Computed values

## SrYCuS3 (space group P21/m), (010) surface, 3.9 Å film
HISS results
remark: doubtful: it includes the strain energy of another functional's geometry
surface energy: 0.67 J/m²

## Ba2CdP2 (space group Ibam)
GGA-PBEsol results
hole mass (harmonic mean over directions): 0.518 m_e

## tetragonal Co5Mn3Ni2 (space group P4/mmm, #123), (110) surface plane, 3.4 Å film
GGA-PBEsol results
remark: not the ground state
work function: 4.62 eV

## tetragonal Al2MoW (space group P4mm, #99)
GGA-PBEsol results
elastic constant C13: 135.2 GPa
elastic constant C33: 281.8 GPa
elastic constant C44: 138.2 GPa
Poisson's ratio (Hill average): 0.252
longitudinal speed of sound in a polycrystal: 6.044 km/s
transverse speed of sound in a polycrystal: 3.481 km/s